Computed values

Compound; Space group; Theory; Result
Ag7InSr2; #115; r2SCAN; "interband imaginary permittivity ε″ at 0.5 eV 118; interband imaginary permittivity ε″ at 0.75 eV 52; interband imaginary permittivity ε″ at 1 eV 38; interband imaginary permittivity ε″ at 1.25 eV 24; interband imaginary permittivity ε″ at 1.5 eV 16; interband imaginary permittivity ε″ at 2 eV 7.5"
AlPd5Sc4; #123; r2SCAN; "interband imaginary permittivity ε″ at 3 eV 5.2; interband imaginary permittivity ε″ at 5 eV 13"